{"compound": "amorphous InGaZnO4 of low density (4.75 g/cm³)", "system": "O atom (of a hydroxyl; neighbours Zn at 2.02 Å (which has 4 O), Zn at 2.12 Å (4 O), In at 2.15 Å (5 O); H at 0.978 Å; 0.98 Å from the defect) at interstitial H (charge +1; as a hydroxyl; nearest metals Zn at 2.3 Å, Zn at 2.4 Å, In at 2.6 Å, Zn at 2.7 Å and Ga at 2.9 Å), 1 eV broadening, energy scale calibrated to ZnO's measured peak", "method": "r2SCAN with a full core hole", "remark": "such values missed their lab check; a learned potential made the glass", "onset of the O K-edge absorption (where the cross-section reaches 0.25 Mb) [eV]": 533.65, "centroid of the O K-edge absorption (over 528 to 548 eV) [eV]": 539.53, "peak energy of the O K-edge absorption (1st of 3 peaks) [eV]": 535.9, "peak energy of the O K-edge absorption (2nd of 3 peaks) [eV]": 539.1, "peak energy of the O K-edge absorption (3rd of 3 peaks) [eV]": 545.3}